Calculated properties

Q: What does optB86b-vdW give for ZrH2I2 (space group C2/m)?
A: The calculated minimum direct energy gap is 1.75 eV.

Task: estimate the r²SCAN+rVV10 result for MnWO5 (space group P-1, #2).
Answer: maximum local magnetic moment 2.36 μ_B, magnetization 0.00 T and ferromagnetic stabilization energy relative to the lowest competing magnetic order -16 meV per magnetic atom

Task: estimate the r²SCAN result for Tc2OsC (space group P-6m2).
Answer: enthalpy of formation -0.07 eV atom⁻¹

Task: estimate the a learned potential, on a structure that the potential relaxed and DFT didn't result for Er4Au (space group P-42_1c, #114).
Answer: MLIP-relaxed volume (no DFT relaxation) 27.60 Å^3/atom, E_f (MLIP energy and geometry, not DFT-relaxed) -0.248 eV atom⁻¹ and MLP-predicted formation energy with respect to competing phases for a structure relaxed by the MLP only, without DFT 126 meV atom⁻¹

Task: estimate the PBE result for Ti3Pt4 (space group R-3, #148).
Answer: magnetization M 0.00 Bohr magnetons per atom

Q: What does vdW-DF-cx give for LaGeBr (space group P-3m1, #164)?
A: The enthalpy of formation is -1.34 eV atom⁻¹.

Q: What does r²SCAN+rVV10 give for Ag2PdO2 (space group Immm, #71)?
A: The bulk modulus B0 is 117 GPa.

Q: What does r²SCAN+U give for nickel sesquioxide (space group Pbcn, #60)?
A: The magnetization M is 0.40 Bohr magnetons per atom.

Task: estimate the PBE result for MgMn2CrSe4 (space group I222, #23).
Answer: maximum local magnetic moment 3.97 μ_B, magnetization 0.00 T, modulus of the electron spin polarization P(EF) 0.0 % and ferromagnetic stabilization energy relative to the lowest competing magnetic order -134 meV per magnetic atom

Q: What does HSE06 give for Hf3Ni3SbAs3 (space group R3c, #161)?
A: The calculated minimum direct energy gap is 1.07 eV.

Q: What does r²SCAN+U give for KLi2MnF6 (space group P-1, #2)?
A: The mass density is 2.97 g/cm^3 and the energy relative to the most stable decomposition products is 62 meV atom⁻¹.

Task: estimate the r²SCAN result for Mg2Ni3Bi (space group P-3m1, #164).
Answer: mass density 8.04 g/cm^3, energy relative to the most stable decomposition products 179 meV atom⁻¹, cohesive energy (E_coh) 3.28 eV atom⁻¹ and N(EF) 0.54 per eV per atom